r2SCAN gives Tm2CO in C2/c an energy of formation of -2.07 eV per atom.